Simulation summary

formula	symmetry	system	method	magnetic moment [μ_B/atom]
Co₂NiIn	P4/mmm, tetragonal	-	HSE06	1.07
Na₂CuTlF₆	Fm3̄m, cubic	-	PBEsol	0.03
C₁₄H₂₄N₂NiO₁₅P₄	C2/c, monoclinic	at 1.5 GPa	r2SCAN	0.03
ReNi₇	Fm3̄m, cubic	-	LDA	0.08